DFT (r2SCAN) run on tetragonal rutile vanadium(IV) oxide(001), film thickness 4.3 Å finished: magnetic moment per atom = 0.11 Bohr magnetons per atom
PET-OMat-S (machine-learned potential) run on NbTa2HfC4 [C2/m, no. 12] finished: B0 = 284 GPa
HSE06@PBE run on In2TeSe [P63mc, no. 186], ultrathin sheet, 1-layer-thick film finished: computed direct band gap = 1.786 eV
hybrid DFT (HSE06) run on Ag6Sc3Na3AsP5 [P3, no. 143] (remark: doubtful: it includes the strain energy of another functional's geometry) finished: NaScAg2As2–NaScAg2P2 mixing energy (P-62m endmembers as reference) = 3.456 meV atom⁻¹
DFT (PBEsol) run on SiSn [P3m1, no. 156], phosphorus-on-silicon substitution (P_Si) (next to 4 Si), 1/12 substitution finished: energy of substitution = 0.22 eV
WC run on awaruite (FeNi3) finished: magnetic moment per atom = 1.17 Bohr magnetons per atom; vs experiment: saturation moment per atom = 1.22 μB (single crystal, 300 K, atomically ordered, volume magnetization)
r²SCAN+rVV10 run on Al2LuScO6 [P-3m1, no. 164], nitrogen-on-oxygen substitution (N_O) (site 1 of 3), 1/18 substitution finished: total magnetization of the cell = 1 Bohr magnetons, maximum local spin moment = 0.483 Bohr magnetons
DFT (PBEsol) run on ZnCdSe2(11-20) [R3m, no. 160], film thickness 4.1 Å finished: γ_surf = 0.28 J/m^2